[DFT (r2SCAN)] BaAcAl4 (space group P6/mmm): net spin moment = 0.00 μ_B/atom
[DFT-PBE] Co (space group Fm-3m), (111) surface, no spin: specific surface energy = 2.51 J/m² [experiment: Co (Fm-3m): mean surface energy 2.282 J/m² (high temperature, near melting point)]
[ΔSCF with r2SCAN (spin-purified singlet)] C-doped h-BN under an applied strain of (+1.8, +0.2)% with dopants on B sites (0,0), (0,1), (1,1), (1,2) and N sites (0,0), (0,1), (1,1), (1,2): zero-phonon transition energy = 1.855 eV
[hybrid DFT (HSE06)] hexagonal KZnP (space group P-6m2): calculated minimum direct energy gap = 1.67 eV
[DFT-PBE] (130)-oriented C49 titanium disilicide surface (space group Cmcm): specific surface energy = 1.64 J/m²
[r2SCAN+rVV10] CeZrSb (space group P4/nmm): formation enthalpy = -0.90 eV/atom
[RPBE] PdAsSe (space group P213), (100) surface: O adsorption energy (RPBE) = 1.38 eV, RPBE-calculated adsorption energy E_ads for OOH = 3.75 eV, difference in adsorption energy (O minus OOH) calculated with the RPBE functional = -2.37 eV
[PBEsol] Si: silicon with 1 As and 2 C added, and 2 Si removed, structure 901db2: energy change from the start = -0.09 eV
[PET-MAD, in a cluster expansion on structures that the potential relaxed and DFT didn't] orthorhombic Zr₂ON₂ (space group Iba2), pair: N O: proportion of antisites at 1000 K predicted by a cluster expansion of machine learning interatomic potential energies = 66.7 %, ordering energy from an MLIP-based cluster expansion = 14 meV atom⁻¹
[DFT (r2SCAN)] (001)-oriented monoclinic La₂OsSiAs surface (space group C2/m): work function Φ = 2.16 eV
[DFT (r2SCAN)] orthorhombic VFeAs₂ (space group Pmn2₁): energy relative to competing phases = 26 meV atom⁻¹, density of states at the Fermi energy = 0.25 per eV per atom
[DFT (r2SCAN)] tetragonal bismuth orthophosphate (space group I4₁/amd): net spin moment = 0.00 μ_B/atom